First-principles data

Formula, Symmetry, Method, Volume per atom [Å3/atom]
Ba3Gd2WO9, Immm, PBE+U, 16.5